DFT results

At the B3LYP level, Ge<sub>Sn</sub> in pyrite-type SnO<sub>2</sub> (1 in 16) shows a theoretical widest gap near the Fermi level of 2.533 eV and a theoretical gap between filled and empty levels of 2.533 eV. In experiments on undoped SnO2 (rutile, P42/mnm), the band gap is 3.54 eV (298 K, direct).

According to r2SCAN+D3(BJ), Pb substituting for In in In2Bi2Te5 in P-3m1 (1 in 8) has a substitution energy of -0.02 eV.

At the LDA level, In<sub>Sn</sub><sup>0</sup> (next to 3 Cu) in AuCuIn<sub>2</sub>Sn<sub>4</sub> in P3m1 (32-atom cell, from the pure elements) (remark: doubtful: it includes the strain energy of another functional's geometry) shows a defect formation energy of -0.03 eV.

According to MACE-MPA-0 (machine-learned potential), Tl<sub>6</sub>AsPO<sub>8</sub> in P3 has a transverse speed of sound in a polycrystal of 0.907 km/s and an elastic Debye temperature of 104.5 K.

At the rev-vdW-DF2 level, Sb substituting for Hg in Li2HgBr4 in P-42m (1 in 4) shows a net spin moment of the cell of 0.997 μB and a largest spin moment on one atom of 0.284 μB.

According to r2SCAN, Ga substituting for Hg (site 3 of 3) in CdHg3ZnS5 in Cm (1 in 9) has a lattice constant a of 7.096 Å, a lattice constant b of 4.100 Å, a lattice constant c of 16.96 Å, a mean distance from the doped site to its 4 nearest neighbours of 2.318 Å and a change in volume per atom of -0.470 %.

According to HSE06, a (100) slab of YHfSb (about 8 Å thick (on the ordered crystal's own axes), with Gd for the outermost Y) has a work function of 3.33 eV.

At the TM level, Cu<sub>2</sub>ZnSiS<sub>3</sub>Te in Cm shows a theoretical smallest direct gap of 1.006 eV.

At the PBEsol level, B<sub>i</sub><sup>0</sup> in Ni<sub>7</sub>Al in Fm-3m (32-atom cell) (remark: doubtful) shows a net spin moment of the cell of 8.227 μB.

At the PBEsol level, v<sub>Gd</sub><sup>0</sup> (site 1 of 2) in Gd<sub>2</sub>V<sub>2</sub>O<sub>7</sub> in P-1 (44-atom cell) (remark: not the ground state) shows a net spin moment of the cell of 54 μB and a largest spin moment on one atom of 6.869 μB.

At the PBEsol level, the (001) surface of Co3PtNi2 in I41/amd (5.3 Å film) shows a work function of 4.84 eV.

According to LDA, the (100) surface of NiBi in Cmcm (5.5 Å film) has a work function of 4.44 eV.

According to mBEEF, the (100) surface of BiMnSe<sub>3</sub> in P2<sub>1</sub>/m (12.0 Å film) has a work function of 5.09 eV.

At the AM05 level, ScPd in Pm-3m shows a density of states within about 0.4 eV of the Fermi level of 0.730 states/eV per atom.

At the HSE06 level, Ti<sub>Zr</sub> in Zr<sub>4</sub>Ru<sub>7</sub>Si<sub>6</sub> in Im-3m (1 in 8) (remark: doubtful: it includes the strain energy of another functional's geometry) shows a substitution energy of 0.72 eV.

According to r2SCAN, the (100) surface of YRuSi in P4/nmm (6.2 Å film) has a surface energy of 1.78 J/m2.